Simulation summary

Within r2SCAN meta-GGA, an In atom (bonded to 5 O; to 6 O without the defect; 2.32 Å from the defect) at an O vacancy (charge 0; the missing O was bonded to 3 In and 1 Ga; nearest metals Ga at 1.8 Å, In at 2.0 Å, In at 2.3 Å, In at 2.6 Å and Ga at 3.6 Å) in amorphous InGaZnO4 (remark: not checked against measurements; a learned potential made the glass; it may ionize in a larger cell; with the core hole its sign may differ) is found to have an initial-state In 1s binding-energy shift (relative to its element's mean in the defect-free film) of 0.29 eV and an initial-state In 1s binding-energy shift (relative to the same atom without the defect) of 0.26 eV.